First-principles data

r2SCAN meta-GGA run on Ti₂AlN (P6₃/mmc), bound B–vacancy pair, with the vacancy on the Al site, (remark: not checked against measurements) finished: log10 of the vacancies per host atom needed to trap half of the B (100 °C) = -26.7, log10 of the vacancies per host atom needed to trap half of the B (400 °C) = -15.7, log10 of the vacancies per host atom needed to trap half of the B (800 °C) = -10.6